Within HSE06 hybrid DFT, polar orthorhombic (Pca21) ZrO2 with Sc on 3.12% of the cation sites and Nb on 3.12% of the cation sites (stress-free, one quasi-random Zr30ScNbO64 cell, single domain, axis 1 the long one and 3 along the polarization as counted from fluorite) (remark: not checked against measurements) is found to have a piezoelectric strain constant d33 of -1.6 pm/V, a piezoelectric strain constant d31 of -5.2 pm/V, a piezoelectric strain constant d32 of -2.5 pm/V, a piezoelectric strain constant d15 of -4.5 pm/V, a piezoelectric strain constant d24 of 7.4 pm/V and a film piezoelectric modulus d33,f under substrate clamping, along c of -3.67 pm/V.
ZrO2 (polar orthorhombic Pca2₁) doped with Cr on 6.25% of the cation sublattice and charge-balanced by vacancies on 1.56% of O sites (stress-free, one quasi-random Zr30Cr2O63 cell, single domain, axis 1 the long one and 3 along the polarization as counted from fluorite) was studied in r2SCAN meta-GGA (remark: not checked against measurements), where its piezoelectric strain constant d33 equals -2.7 pm/V, its piezoelectric strain constant d31 equals -3.1 pm/V, its piezoelectric strain constant d32 equals -2.3 pm/V, its piezoelectric strain constant d15 equals -3.6 pm/V, its piezoelectric strain constant d24 equals 7.6 pm/V and its film piezoelectric modulus d33,f under substrate clamping, along c equals -4.29 pm/V.
Within DFT (PBEsol), ZrO2 (Pca2₁) doped with Sn at 18.8% of the cation sublattice (stress-free, one quasi-random Zr26Sn6O64 cell, single domain, axis 1 the long one and 3 along the polarization as counted from fluorite) (remark: not checked against measurements; uncertain, as one strain is very soft) is found to have a piezoelectric strain constant d33 of -5.8 pm/V, a piezoelectric strain constant d31 of -14.9 pm/V, a piezoelectric strain constant d32 of -1.6 pm/V, a piezoelectric strain constant d15 of -9.5 pm/V and a piezoelectric strain constant d24 of 5.0 pm/V.
Within r2SCAN meta-GGA, strontium- and zirconium-codoped wurtzite AlN, with 4.17% and 4.17% of cation sites occupied, respectively (stress-free, one quasi-random Al44Sr2Zr2N48 cell, single domain) (remark: the same calculation in r2SCAN+rVV10 missed its lab check) is found to have a piezoelectric strain constant d33 of 6.8 pm/V, a piezoelectric strain constant d31 of -2.7 pm/V, a piezoelectric strain constant d15 of -3.2 pm/V and a film piezoelectric modulus d33,f under substrate clamping, along c of 5.01 pm/V.
polar orthorhombic (Pca21) ZrO2 with Ga on 3.12% of the cation sites and Ta on 3.12% of the cation sites (stress-free, one quasi-random Zr30GaTaO64 cell, single domain, axis 1 the long one and 3 along the polarization as counted from fluorite) was studied in HSE06 hybrid DFT (remark: not checked against measurements), where its piezoelectric strain constant d33 equals -1.7 pm/V, its piezoelectric strain constant d31 equals -6.4 pm/V, its piezoelectric strain constant d32 equals -2.5 pm/V, its piezoelectric strain constant d15 equals -5.5 pm/V, its piezoelectric strain constant d24 equals 8.1 pm/V and its film piezoelectric modulus d33,f under substrate clamping, along c equals -3.94 pm/V.
calcium- and zirconium-codoped wurtzite GaN, with 4.17% and 4.17% of cation sites occupied, respectively (stress-free, one quasi-random Ga44Ca2Zr2N48 cell, single domain) was studied in DFT-LDA (remark: the same calculation in r2SCAN+rVV10 missed its lab check), where its piezoelectric strain constant d33 equals 4.4 pm/V, its piezoelectric strain constant d31 equals -2.1 pm/V, its piezoelectric strain constant d15 equals -3.8 pm/V and its film piezoelectric modulus d33,f under substrate clamping, along c equals 3.09 pm/V.
Within DFT (PBEsol), lithium- and vanadium-codoped wurtzite AlN, with 4.17% and 4.17% of cation sites occupied, respectively (stress-free, one quasi-random Al44Li2V2N48 cell, single domain) (remark: the same calculation in r2SCAN+rVV10 missed its lab check) is found to have a piezoelectric strain constant d33 of 7.6 pm/V, a piezoelectric strain constant d31 of -3.0 pm/V, a piezoelectric strain constant d15 of -2.8 pm/V and a film piezoelectric modulus d33,f under substrate clamping, along c of 5.54 pm/V.
Within HSE06 hybrid DFT, ZrO2 (polar orthorhombic Pca2₁) doped with Sb on 12.5% of the cation sublattice and charge-balanced by vacancies on 3.12% of O sites (stress-free, one quasi-random Zr28Sb4O62 cell, single domain, axis 1 the long one and 3 along the polarization as counted from fluorite) (remark: not checked against measurements; uncertain, as one strain is very soft; functionals disagree widely) is found to have a piezoelectric strain constant d33 of -12.9 pm/V.
Within HSE06 hybrid DFT, wurtzite Al0.75Sc0.25N with Ca on 2.08% of the cation sites and O on 2.08% of the anion sites (stress-free, one quasi-random Al35Sc12CaN47O cell, single domain) (remark: the same calculation in r2SCAN+rVV10 missed its lab check) is found to have a piezoelectric strain constant d33 of 16.2 pm/V, a piezoelectric strain constant d31 of -6.0 pm/V, a piezoelectric strain constant d15 of -2.8 pm/V and a film piezoelectric modulus d33,f under substrate clamping, along c of 9.68 pm/V.
Within DFT-LDA, charge-compensated V-doped polar orthorhombic ZrO2 (Pca2_1) with V on 12.5% and vacancies on 3.12% of the cation sites (stress-free, one quasi-random Zr27V4O64 cell, single domain, axis 1 the long one and 3 along the polarization as counted from fluorite) (remark: not checked against measurements; uncertain, as one strain is very soft) is found to have a piezoelectric strain constant d33 of -3.0 pm/V, a piezoelectric strain constant d31 of -2.4 pm/V, a piezoelectric strain constant d32 of -4.4 pm/V, a piezoelectric strain constant d15 of -4.3 pm/V and a piezoelectric strain constant d24 of 14.4 pm/V.
Within DFT (PBEsol), wurtzite Ga0.75Sc0.25N with Y on 12.5% of the cation sites (stress-free, one quasi-random Ga30Sc12Y6N48 cell, single domain) (remark: the same calculation in r2SCAN+rVV10 missed its lab check) is found to have a piezoelectric strain constant d33 of 23.3 pm/V, a piezoelectric strain constant d31 of -8.8 pm/V, a piezoelectric strain constant d15 of -3.5 pm/V and a film piezoelectric modulus d33,f under substrate clamping, along c of 12.23 pm/V.
Within DFT (PBEsol), wurtzite AlN with 8.33% Y on the cation sublattice, the Y atoms filling neighboring basal planes in turn (stress-free, Al44Y4N48 cell, single domain) (remark: the same calculation in r2SCAN+rVV10 missed its lab check) is found to have a piezoelectric strain constant d33 of 7.7 pm/V, a piezoelectric strain constant d31 of -3.2 pm/V, a piezoelectric strain constant d15 of -4.7 pm/V and a film piezoelectric modulus d33,f under substrate clamping, along c of 5.33 pm/V.
Within r2SCAN meta-GGA, strontium- and germanium-codoped wurtzite AlN, with 4.17% and 4.17% of cation sites occupied, respectively (stress-free, one quasi-random Al44Sr2Ge2N48 cell, single domain) (remark: the same calculation in r2SCAN+rVV10 missed its lab check) is found to have a piezoelectric strain constant d33 of 5.3 pm/V, a piezoelectric strain constant d31 of -2.1 pm/V, a piezoelectric strain constant d15 of -3.2 pm/V and a film piezoelectric modulus d33,f under substrate clamping, along c of 4.05 pm/V.
strontium- and germanium-codoped wurtzite GaN, with 8.33% and 8.33% of cation sites occupied, respectively (stress-free, one quasi-random Ga40Sr4Ge4N48 cell, single domain) was studied in r2SCAN meta-GGA (remark: the same calculation in r2SCAN+rVV10 missed its lab check), where its piezoelectric strain constant d33 equals 3.1 pm/V, its piezoelectric strain constant d31 equals -1.4 pm/V, its piezoelectric strain constant d15 equals -4.0 pm/V and its film piezoelectric modulus d33,f under substrate clamping, along c equals 2.21 pm/V.
wurtzite AlN with In on 33.3% of the cation sites (stress-free, one quasi-random Al32In16N48 cell, single domain) was studied in DFT-LDA (remark: the same calculation in r2SCAN+rVV10 missed its lab check), where its piezoelectric strain constant d33 equals 5.9 pm/V, its piezoelectric strain constant d31 equals -2.8 pm/V, its piezoelectric strain constant d15 equals -4.9 pm/V and its film piezoelectric modulus d33,f under substrate clamping, along c equals 4.08 pm/V.
wurtzite-structure ZnO with 8.33% cation-site occupancy by yttrium and 4.17% charge-compensating metal-site vacancies (stress-free, one quasi-random Zn42Y4O48 cell, single domain) was studied in DFT-LDA (remark: the same calculation in r2SCAN+rVV10 missed its lab check; uncertain, as one strain is very soft; functionals disagree widely), where its piezoelectric strain constant d33 equals 14.0 pm/V.
Within r2SCAN meta-GGA, beryllium-doped wurtzite ZnO (25% of cation sites) (stress-free, one quasi-random Zn36Be12O48 cell, single domain) (remark: the same calculation in r2SCAN+rVV10 missed its lab check; functionals disagree widely) is found to have a piezoelectric strain constant d33 of 7.5 pm/V and a film piezoelectric modulus d33,f under substrate clamping, along c of 4.06 pm/V.
Within r2SCAN+rVV10, gallium- and yttrium-codoped wurtzite AlN, with 8.33% and 8.33% of cation sites occupied, respectively (stress-free, one quasi-random Al40Ga4Y4N48 cell, single domain) (remark: this method missed its lab check) is found to have a piezoelectric strain constant d33 of 6.5 pm/V, a piezoelectric strain constant d31 of -2.7 pm/V, a piezoelectric strain constant d15 of -3.7 pm/V and a film piezoelectric modulus d33,f under substrate clamping, along c of 4.67 pm/V.
Within DFT (PBEsol), polar orthorhombic (Pca21) HfO2 with Gd on 12.5% of the cation sites and compensating vacancies on 3.12% of the O sites (stress-free, one quasi-random Hf28Gd4O62 cell, single domain, axis 1 the long one and 3 along the polarization as counted from fluorite) (remark: not checked against measurements) is found to have a piezoelectric strain constant d33 of -1.2 pm/V, a piezoelectric strain constant d31 of 2.8 pm/V, a piezoelectric strain constant d32 of -3.4 pm/V, a piezoelectric strain constant d15 of 5.5 pm/V, a piezoelectric strain constant d24 of 9.4 pm/V and a film piezoelectric modulus d33,f under substrate clamping, along c of -1.59 pm/V.
polar orthorhombic (Pca21) ZrO2 with La on 6.25% of the cation sites, Ce on 3.12% of the cation sites and compensating vacancies on 1.56% of the O sites (stress-free, one quasi-random Zr29La2CeO63 cell, single domain, axis 1 the long one and 3 along the polarization as counted from fluorite) was studied in DFT-LDA (remark: not checked against measurements), where its piezoelectric strain constant d33 equals -4.1 pm/V, its piezoelectric strain constant d31 equals 1.6 pm/V, its piezoelectric strain constant d32 equals -3.5 pm/V, its piezoelectric strain constant d15 equals -0.7 pm/V, its piezoelectric strain constant d24 equals 10.7 pm/V and its film piezoelectric modulus d33,f under substrate clamping, along c equals -4.79 pm/V.
wurtzite GaN with Be on 12.5% of the cation sites and Sn on 12.5% of the cation sites (stress-free, one quasi-random Ga36Be6Sn6N48 cell, single domain) was studied in r2SCAN meta-GGA (remark: the same calculation in r2SCAN+rVV10 missed its lab check), where its piezoelectric strain constant d33 equals 3.0 pm/V, its piezoelectric strain constant d31 equals -1.5 pm/V, its piezoelectric strain constant d15 equals -2.8 pm/V and its film piezoelectric modulus d33,f under substrate clamping, along c equals 2.26 pm/V.
Hf0.25Zr0.75O2 (Pca2₁) doped with Ge at 3.12% of the cation sublattice (stress-free, one quasi-random Zr24Hf7GeO64 cell, single domain, axis 1 the long one and 3 along the polarization as counted from fluorite) was studied in DFT-LDA (remark: not checked against measurements), where its piezoelectric strain constant d33 equals -3.1 pm/V, its piezoelectric strain constant d31 equals -1.7 pm/V, its piezoelectric strain constant d32 equals -2.6 pm/V, its piezoelectric strain constant d15 equals -2.5 pm/V, its piezoelectric strain constant d24 equals 9.7 pm/V and its film piezoelectric modulus d33,f under substrate clamping, along c equals -4.60 pm/V.
lanthanum-doped wurtzite Al0.67Sc0.33N (12.5% of cation sites) (stress-free, one quasi-random Al26Sc16La6N48 cell, single domain) was studied in r2SCAN meta-GGA (remark: the same calculation in r2SCAN+rVV10 missed its lab check), where its piezoelectric strain constant d33 equals 18.9 pm/V, its piezoelectric strain constant d31 equals -7.9 pm/V, its piezoelectric strain constant d15 equals -5.0 pm/V and its film piezoelectric modulus d33,f under substrate clamping, along c equals 10.22 pm/V.
Within DFT (PBEsol), calcium- and titanium-codoped wurtzite Al0.67Sc0.33N, with 2.08% and 2.08% of cation sites occupied, respectively (stress-free, one quasi-random Al30Sc16TiCaN48 cell, single domain) (remark: the same calculation in r2SCAN+rVV10 missed its lab check) is found to have a piezoelectric strain constant d33 of 34.9 pm/V, a piezoelectric strain constant d31 of -12.3 pm/V, a piezoelectric strain constant d15 of -2.6 pm/V and a film piezoelectric modulus d33,f under substrate clamping, along c of 16.19 pm/V.
HfO2 (polar orthorhombic Pca2₁) doped with Sb on 18.8% of the cation sublattice and charge-balanced by vacancies on 4.69% of O sites (stress-free, one quasi-random Hf26Sb6O61 cell, single domain, axis 1 the long one and 3 along the polarization as counted from fluorite) was studied in DFT (PBEsol) (remark: not checked against measurements), where its piezoelectric strain constant d33 equals -2.3 pm/V, its piezoelectric strain constant d31 equals -6.8 pm/V, its piezoelectric strain constant d32 equals -3.6 pm/V, its piezoelectric strain constant d15 equals -13.3 pm/V, its piezoelectric strain constant d24 equals 5.4 pm/V and its film piezoelectric modulus d33,f under substrate clamping, along c equals -4.95 pm/V.
Within HSE06 hybrid DFT, Pca2₁ Hf0.5Zr0.5O2 with Mg on 3.12% and W on 3.12% of the cation sites (stress-free, one quasi-random Hf15Zr15MgWO64 cell, single domain, axis 1 the long one and 3 along the polarization as counted from fluorite) (remark: not checked against measurements) is found to have a piezoelectric strain constant d33 of -1.9 pm/V, a piezoelectric strain constant d31 of -7.2 pm/V, a piezoelectric strain constant d32 of -1.7 pm/V, a piezoelectric strain constant d15 of -5.4 pm/V, a piezoelectric strain constant d24 of 6.1 pm/V and a film piezoelectric modulus d33,f under substrate clamping, along c of -3.94 pm/V.
Within DFT (PBEsol), polar orthorhombic (Pca21) Hf0.5Zr0.5O2 with S on 6.25% of the anion sites (stress-free, one quasi-random Hf16Zr16O60S4 cell, single domain, axis 1 the long one and 3 along the polarization as counted from fluorite) (remark: not checked against measurements) is found to have a piezoelectric strain constant d33 of -4.5 pm/V, a piezoelectric strain constant d31 of -0.4 pm/V, a piezoelectric strain constant d32 of -2.4 pm/V, a piezoelectric strain constant d15 of -0.8 pm/V, a piezoelectric strain constant d24 of 15.6 pm/V and a film piezoelectric modulus d33,f under substrate clamping, along c of -5.60 pm/V.
polar orthorhombic (Pca21) Hf0.5Zr0.5O2 with Y on 6.25% of the cation sites, compensating vacancies on 1.56% of the O sites and uncompensated vacancies on 1.56% of the O sites (stress-free, one quasi-random Hf15Zr15Y2O62 cell, single domain, axis 1 the long one and 3 along the polarization as counted from fluorite) was studied in r2SCAN+rVV10 (remark: not checked against measurements), where its piezoelectric strain constant d33 equals -3.0 pm/V, its piezoelectric strain constant d31 equals -1.6 pm/V, its piezoelectric strain constant d32 equals -2.6 pm/V, its piezoelectric strain constant d15 equals -2.6 pm/V, its piezoelectric strain constant d24 equals 6.9 pm/V and its film piezoelectric modulus d33,f under substrate clamping, along c equals -4.32 pm/V.
ZrO2 (polar orthorhombic Pca2₁) doped with Bi on 18.8% of the cation sublattice and charge-balanced by vacancies on 4.69% of O sites (stress-free, one quasi-random Zr26Bi6O61 cell, single domain, axis 1 the long one and 3 along the polarization as counted from fluorite) was studied in r2SCAN+rVV10 (remark: not checked against measurements; a more distorted form of the stress-free polar phase is lower; uncertain, as one strain is very soft), where its piezoelectric strain constant d33 equals 0.1 pm/V, its piezoelectric strain constant d31 equals -4.3 pm/V, its piezoelectric strain constant d32 equals -11.3 pm/V, its piezoelectric strain constant d15 equals -15.6 pm/V and its piezoelectric strain constant d24 equals 5.9 pm/V.
HfO2 (polar orthorhombic Pca2₁) doped with Cd on 6.25% of the cation sublattice and charge-balanced by vacancies on 3.12% of O sites (stress-free, one quasi-random Hf30Cd2O62 cell, single domain, axis 1 the long one and 3 along the polarization as counted from fluorite) was studied in DFT (PBEsol) (remark: not checked against measurements), where its piezoelectric strain constant d33 equals -1.5 pm/V, its piezoelectric strain constant d31 equals -1.8 pm/V, its piezoelectric strain constant d32 equals -2.4 pm/V, its piezoelectric strain constant d15 equals -1.7 pm/V, its piezoelectric strain constant d24 equals 6.8 pm/V and its film piezoelectric modulus d33,f under substrate clamping, along c equals -2.94 pm/V.
wurtzite Al0.75Sc0.25N with Zn on 8.33% of the cation sites and O on 8.33% of the anion sites (stress-free, one quasi-random Al32Sc12Zn4N44O4 cell, single domain) was studied in r2SCAN meta-GGA (remark: the same calculation in r2SCAN+rVV10 missed its lab check), where its piezoelectric strain constant d33 equals 15.7 pm/V, its piezoelectric strain constant d31 equals -5.8 pm/V, its piezoelectric strain constant d15 equals -2.7 pm/V and its film piezoelectric modulus d33,f under substrate clamping, along c equals 9.59 pm/V.
scandium-doped wurtzite AlN (29.2% of cation sites) (stress-free, one quasi-random Al34Sc14N48 cell, single domain) was studied in r2SCAN meta-GGA, where its piezoelectric strain constant d33 equals 15.8 pm/V, its piezoelectric strain constant d31 equals -5.9 pm/V, its piezoelectric strain constant d15 equals -2.4 pm/V and its film piezoelectric modulus d33,f under substrate clamping, along c equals 9.43 pm/V.